According to DD-RSH-CAM, the C_Al defect in zinc-blende aluminum arsenide [F-43m, No. 216] has a nearest-neighbor C-As distance (charge state +1) of 2.12 angstrom, a C off-site displacement, q = +1 of 0.02 angstrom, a nearest-neighbor C-As distance (charge state 0) of 2.14 angstrom, a C off-site displacement, q = 0 of 0.01 angstrom, a nearest-neighbor C-As distance (charge state -1) of 2.18 angstrom and a C off-site displacement, q = -1 of 0.03 angstrom.

At the DFT-HSE06 level, the C_Al defect in CuAu-ordered GaAlAs2 (chemically ordered alloy) shows a nearest-neighbor C-As distance (charge state +1) of 2.09 angstrom, a C off-site displacement, q = +1 of 0.01 angstrom, a nearest-neighbor C-As distance (charge state 0) of 2.14 angstrom, a C off-site displacement, q = 0 of 0.01 angstrom, a nearest-neighbor C-As distance (charge state -1) of 1.99 angstrom and a C off-site displacement, q = -1 of 1.14 angstrom.

At the DFT-HSE06 level, the C_i defect in In3AlAs4 [P-43m, No. 215] (chemically ordered alloy) shows a nearest-neighbor C-As distance (charge state +2) of 1.89 angstrom, a nearest-neighbor C-Al distance (charge state +1) of 1.89 angstrom and a nearest-neighbor C-As distance (charge state 0) of 1.84 angstrom.